[r2SCAN+D4] Ac2SbI3 (space group Pc, #7): formation energy = -1.55 eV atom⁻¹